Task: estimate the r²SCAN ΔSCF on r²SCAN+rVV10 geometries result for a surface Ru atom (bonded to 9 Ru, and to C of the adsorbate; 1.2 Å below the adsorbate-free surface's top heavy atom) beside intact adsorbed (2,4-dimethylpentadienyl)(ethylcyclopentadienyl)ruthenium on Ru(0001) with a quarter monolayer of atomic oxygen adsorbed at hcp hollows in a (2×2) arrangement (surface coverage 0.99 nm⁻²) (remark: its lab check passed, but had no case like this).
Answer: E$_{B}$(Ru 3d5/2) (E$_{F}$ = 0, calibrated to one experimental line) 279.58 eV, Ru 3d5/2 binding energy shift relative to the substrate peak -0.41 eV, Ru 3d5/2 core-level shift excluding final-state screening, relative to the same line of the substrate -0.37 eV and Ru 3d5/2 XPS shift due to final-state effects, measured from the substrate's own peak -0.04 eV